the reaction Al(C2H5)F* → Al(C2H5)* + F* on Al-terminated Al3Ta(110); RPBE//rev-vdW-DF2 (remark: the top lies below the separated reactants or products); barrier height from the adsorbed reactant to the transition state 0.53 eV
the gas-phase dissociative ionization e⁻ + AgBr → Ag⁺ + Br + 2 e⁻; PBE0-D3(BJ)//ωB97X-D3(BJ) (remark: not checked against measurements; includes a large, rough spin-orbit shift); 0 K thermochemical threshold energy 10.39 eV
nitrogen on the oxygen site with added hydrogen near the interface of a-Al2O3 on a-InGaZn4O7, distance from interface 1 into the amorphous InGaZn4O7: 6.4 Å; r²SCAN (remark: one site in one model; includes a wider rearrangement of the stack; not checked against measurements); binding energy with respect to atomic H (positive = exothermic binding), q = +2 → +2 3.80 eV; binding energy with respect to atomic H (positive = exothermic binding), q = +1 → +1 3.68 eV; binding energy with respect to atomic H (positive = exothermic binding), q = 0 → 0 4.53 eV; binding energy Eb referenced to an isolated H atom, positive for a bound state, for the Fermi level at the valence band maximum of amorphous InGaZn4O7 3.97 eV; detachment energy of hydrogen as a free atom when the Fermi level lies at midgap of amorphous InGaZn4O7 4.13 eV; E_bind of H (isolated-atom reference, positive = stable against loss of the atom), EF at the amorphous InGaZn4O7 CBM 3.46 eV
clean (0001) facet of Ru, reaction C4H9S* → C4H9* + S* at a full inhibitor layer of butanethiol (bound by BuSH → C4H9S* + ½ H2; 5.7 per nm²), simulation cell cross-section 1.57 nm²; transition-state theory on optB88-vdW//r²SCAN+rVV10 (remark: r2SCAN+rVV10 missed its lab check on layers' densities and losses); Ea(forward, 250 °C) in the Arrhenius rate law 0.68 eV; log10 of the first-order rate constant of the forward reaction in s⁻¹ at 250 °C 6.5; log10 of the site-normalised forward rate (s⁻¹) at 250 °C, reverse step neglected 6.5
zircon-type HfSiO4, Zn on the Hf site; DD-RSH-CAM (remark: this charge state isn't settled); d_min(Zn–O), q = -2 2.14 Å; magnitude of the Zn displacement from its lattice site for defect charge -2 0.00 Å
CuAu-I ordered InGaAs2, As on the In site, ordered alloy, ground-state structure in each charge state; r²SCAN (remark: not checked against measurements); min eig(Pij), elastic dipole tensor, q = +2, EF − E_VBM = 0 (positive for expansion) -5.1 eV; elastic dipole tensor, middle principal component, q = +2, EF at VBM, positive if the defect expands the lattice 1.4 eV; largest principal value of the elastic dipole tensor in charge state +2 with the Fermi level at the VBM (positive for lattice expansion) 1.4 eV
silanol-terminated SiO2 (α-cristobalite, (101) face) with 4.9 single ≡Si–OH sites per nm², surface O atom (bonded to Si, and to Hf of the adsorbate; 0.3 Å below the adsorbate-free surface's top heavy atom) beside the adsorbed product of the step O-HfCl3* + HCOOH → O-HfCl2(O2CH)* + HCl (earlier: HfCl4 binds at O-H and loses Cl as HCl), surface concentration Γ = 0.61 nm⁻²; r²SCAN ΔSCF on r²SCAN+rVV10 geometries (remark: its lab check passed, but had no case like this; the product may have lower forms); BE(O 1s) relative to E_vac of the surface prior to adsorption (single-line experimental calibration) 537.18 eV; XPS chemical shift of O 1s from the substrate component -0.80 eV; initial-state O 1s chemical shift referenced to the substrate signal -0.16 eV; ΔBE_final(O 1s) vs. substrate peak -0.64 eV
CoSi2 (Fm-3m, cubic), isolated [100] nanowire with a diameter of 1.04 nm, made, 36 atoms/cell, cell formula Co12Si24; RPBE on rescaled r²SCAN geometries; maximum atomic magnetic moment 1.02 Bohr magnetons; minimum atomic magnetic moment m_min (negative when opposite to the largest moment) -0.03 Bohr magnetons; summed site magnetic moments Σm_i per 36-atom cell 3.00 Bohr magnetons
(310)-oriented CuAl2 surface (I4/mcm, tetragonal), outer planes as cut: Al/Al/Cu2/Al at depths of 0.0/0.1/0.4/0.6 Å, axes: 6.0 × 6.0 × 4.9 Å; RPBE//rev-vdW-DF2 (remark: not checked against measurements); surface energy per unit area 1.13 J/m^2
the gas-phase dissociative electron attachment e⁻ + SF4Br → SF3Br + F⁻; ωB97M-V//ωB97X-D3(BJ) (remark: not checked against measurements; a species has a lower, rearranged form; the neutral has a lower form); 0 K thermochemical threshold energy -1.89 eV
gas-phase ion-pair formation e⁻ + AlMe(nBu) → AlMe⁺ + nBu⁻ + e⁻; PBE0-D3(BJ)//ωB97X-D3(BJ) (remark: not checked against measurements); 0 K thermochemical threshold energy 9.58 eV
amorphous WO3 with 4.1 × 10¹⁴ OH/cm² (model of W native oxide), reaction C2H3O2* + H2O → AcOH + OH* at a full inhibitor layer of acetic acid (bound by AcOH + OH* → C2H3O2* + H2O; 3.4 per nm²), 1.46 nm² supercell, gas pressure 10 Pa; transition-state theory on r²SCAN+rVV10 (remark: this method missed its lab check on layers' densities and losses; a higher saddle may lie on the way; one patch of a glass that a learned potential made); base-10 logarithm of the reactive sticking coefficient, 250 °C -13.0
PtAl (P213), free-standing 0.34 nm thick (110) film, 6 atomic layers, both faces Al-terminated and cut 0.65 Å above the next Al/Pt layer, 300 K, current along [001]; PBEsol + non-self-consistent spin-orbit coupling on rescaled r²SCAN geometries (remark: not checked against measurements); ballistic conductance per unit width G/W 4.45 G₀/nm; Sharvin conductance per unit area 1.00 ×10¹⁵ S/m²; ballistic conductance per unit area normalised by its bulk value 5.07; relative conductivity σ/σ_bulk (constant-τ approximation, same τ for both) 6.37
amorphous multicomponent oxide with In, Ga and Zn cations in a mole ratio of 3:1:2, O atom (bonded to 1 Ga and 3 Zn; 2.74 Å from the defect) at interstitial H (charge -1; as a hydroxyl; nearest metals Zn at 2.3 Å, Ga at 2.4 Å, Zn at 2.7 Å, In at 2.8 Å and Ga at 2.8 Å); LAK on r²SCAN geometries (remark: such values missed their lab check; a learned potential made the glass; it may ionize in a larger cell; metals trap two of the electrons, and in HSE06 such forms are almost never as stable as charge +1; includes a lasting rearrangement of the glass); ¹⁷O QCC (C_Q) -2.05 MHz
reaction Ti(CH3CH(CH3)O)N* + H* → TiN* + CH3CH(CH3)OH* on N/Ti-terminated TiN(100); harmonic transition-state theory on r²SCAN+rVV10//rev-vdW-DF2 (remark: the same calculation in rev-vdW-DF2 missed its lab check on barriers; the saddle is only one stage's, and another may be higher; DFT didn't follow the whole path); log10 of the forward rate constant in s⁻¹ at 200 °C, per site at unit coverages -11.3; log10 of the forward rate constant in s⁻¹ at 300 °C, per site at unit coverages -6.8; log10 of the forward rate constant in s⁻¹ at 400 °C, per site at unit coverages -3.7; log10 of the reverse rate constant in s⁻¹ at 300 °C, per site at unit coverages 9.5
N atom adsorbed on bare AlN(10-10), at an adsorbate coverage of 1.08 per square nanometre; rev-vdW-DF2//r²SCAN+rVV10 (remark: not checked against measurements); Ead (negative values indicate attraction to the surface) -2.81 eV; Ead referenced to 0.5 N2 2.35 eV